DFT results

Ru(0001), with a quarter layer of O in hcp hollows (2×2), surface Ru atom (bonded to H and 9 Ru, and to Si of the adsorbate; 1.2 Å below the adsorbate-free surface's top heavy atom; one of 2 alike) beside reacted SiH3 (split into SiH2 (on O and Ru) and H (on Ru)), coverage 0.99 per nm² / r2SCAN on r2SCAN+rVV10 geometries (remark: other products may be lower) / atoms-in-molecules (AIM) charge on Ru in the ground state: -0.05 e / net Bader charge of the core-ionized ruthenium atom, core-hole charge included: -0.34 e